Within transition-state theory on HSE06-D3(BJ)//r2SCAN+rVV10, the reaction O-H* + HfCp(NMe2)3 → O-Hf(C5H5)(NMe2)2* + HNMe2 (HfCp(NMe2)3 = (cyclopentadienyl)tris(dimethylamido)hafnium) at a full inhibitor layer of 1-octanethiol (bound by OctSH + OH* → C8H17S* + H2O; 4.2 per nm²) on a-HfO$_2$ with a surface OH coverage of 6.7 per nm² (1.19 nm² cell, gas at 10 Pa) (remark: not checked against measurements; from a constrained structure, not a true saddle; one patch of a glass that a learned potential made; the final products' energy is unknown; with estimated vibrations) is found to have a common logarithm of the net per-site reaction rate in s⁻¹ at 150 °C, competition from other reactions ignored of -147.7, a common logarithm of the net per-site reaction rate in s⁻¹ at 250 °C, competition from other reactions ignored of -120.9 and a common logarithm of the net per-site reaction rate in s⁻¹ at 350 °C, competition from other reactions ignored of -102.6.